{"compound": "Ti2ZrMoSe8", "space_group": "C2/m", "method": "PBEsol+DMFT", "largest screened d-shell local moment in the paramagnetic phase [μ_B]": 1.188, "largest instantaneous d-shell magnetic moment [μ_B]": 2.103}
{"compound": "manganese(II) selenide", "space_group": "P4/nmm", "system": "In-on-Mn substitution (In_Mn), 1 in 16", "method": "PBEsol+DMFT", "largest screened d-shell local moment in the paramagnetic phase [μ_B]": 4.116, "largest instantaneous d-shell magnetic moment [μ_B]": 4.197}
{"compound": "Heusler Co2MnGa", "space_group": "Fm-3m", "method": "PBEsol+DMFT", "largest screened d-shell local moment in the paramagnetic phase [μ_B]": 3.297, "largest instantaneous d-shell magnetic moment [μ_B]": 3.508}
{"compound": "InCdTiCl6", "space_group": "P312", "method": "PBEsol+DMFT", "largest screened d-shell local moment in the paramagnetic phase [μ_B]": 0.994, "largest instantaneous d-shell magnetic moment [μ_B]": 1.384}
{"compound": "YMnRuC2", "space_group": "I-4m2", "method": "PBEsol+DMFT", "largest screened d-shell local moment in the paramagnetic phase [μ_B]": 0.508, "largest instantaneous d-shell magnetic moment [μ_B]": 1.944}
{"compound": "(11-20) Mn3Co3Si2 surface", "space_group": "R3m", "system": "3.9 Å film", "method": "PBEsol+DMFT", "largest screened d-shell local moment in the paramagnetic phase [μ_B]": 3.911, "largest instantaneous d-shell magnetic moment [μ_B]": 3.997}
{"compound": "MgIr8", "system": "slab cut parallel to the (110) plane, about 12 Å thick ({100} on the underlying cubic axes), with Ru for the outermost Ir", "method": "PBEsol+DMFT", "largest screened d-shell local moment in the paramagnetic phase [μ_B]": 0.443, "largest instantaneous d-shell magnetic moment [μ_B]": 1.631, "quasiparticle mass enhancement factor m*/m_b": 1.213}
{"compound": "Y3RhAl3Ge2", "space_group": "P-62m", "method": "PBEsol+DMFT", "largest screened d-shell local moment in the paramagnetic phase [μ_B]": 0.018, "largest instantaneous d-shell magnetic moment [μ_B]": 1.172, "quasiparticle mass enhancement factor m*/m_b": 1.012}
{"compound": "Fe5Ga3", "space_group": "Cmmm", "method": "PBEsol+DMFT", "largest screened d-shell local moment in the paramagnetic phase [μ_B]": 1.714, "largest instantaneous d-shell magnetic moment [μ_B]": 2.288}
{"compound": "PtV2S6", "space_group": "C2/m", "system": "two-dimensional (2D) nanosheet, 1 layer", "method": "PBEsol+DMFT", "largest screened d-shell local moment in the paramagnetic phase [μ_B]": 0.000, "largest instantaneous d-shell magnetic moment [μ_B]": 1.749, "quasiparticle mass enhancement factor m*/m_b": 1.051}
{"compound": "(110) Fe2PtAu surface", "space_group": "P4/mmm", "system": "7.6 Å film", "method": "PBEsol+DMFT", "largest screened d-shell local moment in the paramagnetic phase [μ_B]": 2.858, "largest instantaneous d-shell magnetic moment [μ_B]": 2.970}
{"compound": "Hf2VC3", "space_group": "P-3m1", "system": "N substituting for C (next to 3 Hf and 3 V), 1 in 12", "method": "PBEsol+DMFT", "largest screened d-shell local moment in the paramagnetic phase [μ_B]": 0.264, "largest instantaneous d-shell magnetic moment [μ_B]": 1.763}
{"compound": "Ca2Mn2CuNiAs4", "space_group": "I212121", "method": "PBEsol+DMFT", "largest screened d-shell local moment in the paramagnetic phase [μ_B]": 3.585, "largest instantaneous d-shell magnetic moment [μ_B]": 3.715}
{"compound": "MnCo2Ga3", "space_group": "P4/mmm", "system": "neutral vacancy on the Mn sublattice (V_Mn), 24-atom cell", "method": "PBEsol+DMFT", "largest screened d-shell local moment in the paramagnetic phase [μ_B]": 2.922, "largest instantaneous d-shell magnetic moment [μ_B]": 3.208}
{"compound": "Sc2MnCo3", "space_group": "P-3m1", "method": "PBEsol+DMFT", "largest screened d-shell local moment in the paramagnetic phase [μ_B]": 3.413, "largest instantaneous d-shell magnetic moment [μ_B]": 3.599}
{"compound": "(11-20) NaCrSe2 surface", "space_group": "R3m", "system": "5.6 Å film", "method": "PBEsol+DMFT", "largest screened d-shell local moment in the paramagnetic phase [μ_B]": 3.377, "largest instantaneous d-shell magnetic moment [μ_B]": 3.603}
{"compound": "MnSnSb2O8", "space_group": "Cmmm", "system": "neutral Sn antisite on the Sb site (Sn_Sb), 24-atom cell", "method": "PBEsol+DMFT", "remark": "not the ground state", "largest screened d-shell local moment in the paramagnetic phase [μ_B]": 4.794, "largest instantaneous d-shell magnetic moment [μ_B]": 4.815}
{"compound": "Co2CuAg4Al", "space_group": "P4mm", "method": "PBEsol+DMFT", "largest screened d-shell local moment in the paramagnetic phase [μ_B]": 1.848, "largest instantaneous d-shell magnetic moment [μ_B]": 1.947}
{"compound": "ε-Ti2N", "space_group": "P42/mnm", "system": "W substituting for Ti, 1 in 16", "method": "PBEsol+DMFT", "largest screened d-shell local moment in the paramagnetic phase [μ_B]": 0.102, "largest instantaneous d-shell magnetic moment [μ_B]": 1.560}
{"compound": "1T-VSe2", "space_group": "P-3m1", "method": "PBEsol+DMFT", "largest screened d-shell local moment in the paramagnetic phase [μ_B]": 0.613, "largest instantaneous d-shell magnetic moment [μ_B]": 1.927}
{"compound": "wolframite indium niobate", "system": "Pd-on-In substitution (Pd_In), 1 in 4", "method": "PBEsol+DMFT", "largest screened d-shell local moment in the paramagnetic phase [μ_B]": 0.732, "largest instantaneous d-shell magnetic moment [μ_B]": 1.183}
{"compound": "ScRh2Si", "space_group": "I4/mmm", "system": "(100) surface, 6.2 Å film", "method": "PBEsol+DMFT", "largest screened d-shell local moment in the paramagnetic phase [μ_B]": 0.063, "largest instantaneous d-shell magnetic moment [μ_B]": 1.181, "quasiparticle mass enhancement factor m*/m_b": 1.062}
{"compound": "(100) BaMnPF surface", "space_group": "P4/nmm", "system": "5.9 Å film", "method": "PBEsol+DMFT", "largest screened d-shell local moment in the paramagnetic phase [μ_B]": 4.381, "largest instantaneous d-shell magnetic moment [μ_B]": 4.455}
{"compound": "CsCl-type cobalt monosilicide", "system": "Ti-on-Co substitution (Ti_Co), 6.25% Ti", "method": "PBEsol+DMFT", "largest screened d-shell local moment in the paramagnetic phase [μ_B]": 0.376, "largest instantaneous d-shell magnetic moment [μ_B]": 1.668}
{"compound": "NbS3-I", "space_group": "P-1", "method": "PBEsol+DMFT", "largest screened d-shell local moment in the paramagnetic phase [μ_B]": 0.070, "largest instantaneous d-shell magnetic moment [μ_B]": 1.626}
{"compound": "RhPt2ZnO6", "space_group": "Cmmm", "system": "Au substituting for Pt, 1 in 6", "method": "PBEsol+DMFT", "largest screened d-shell local moment in the paramagnetic phase [μ_B]": 0.121, "largest instantaneous d-shell magnetic moment [μ_B]": 1.229}
{"compound": "Ti3Fe2Zn", "space_group": "P4/mmm", "method": "PBEsol+DMFT", "largest screened d-shell local moment in the paramagnetic phase [μ_B]": 0.176, "largest instantaneous d-shell magnetic moment [μ_B]": 1.686, "quasiparticle mass enhancement factor m*/m_b": 1.280}
{"compound": "Mg2Ni3As", "space_group": "R-3m", "method": "PBEsol+DMFT", "largest screened d-shell local moment in the paramagnetic phase [μ_B]": 0.051, "largest instantaneous d-shell magnetic moment [μ_B]": 0.935}
{"compound": "(11-20) PtFeO2 surface", "space_group": "R-3m", "system": "4.2 Å film", "method": "PBEsol+DMFT", "largest screened d-shell local moment in the paramagnetic phase [μ_B]": 4.718, "largest instantaneous d-shell magnetic moment [μ_B]": 4.747}
{"compound": "TiMnFePt", "space_group": "F-43m", "method": "PBEsol+DMFT", "largest screened d-shell local moment in the paramagnetic phase [μ_B]": 3.601, "largest instantaneous d-shell magnetic moment [μ_B]": 3.746}
{"compound": "(110) CoPtZn2 surface", "space_group": "Fm-3m", "system": "6.2 Å film", "method": "PBEsol+DMFT", "largest screened d-shell local moment in the paramagnetic phase [μ_B]": 1.271, "largest instantaneous d-shell magnetic moment [μ_B]": 1.651, "quasiparticle mass enhancement factor m*/m_b": 4.913}
{"compound": "ZrVSe4", "space_group": "P2_1", "system": "neutral Zr antisite on the vanadium site (Zr_V), 24-atom cell", "method": "PBEsol+DMFT", "largest screened d-shell local moment in the paramagnetic phase [μ_B]": 1.398, "largest instantaneous d-shell magnetic moment [μ_B]": 2.128}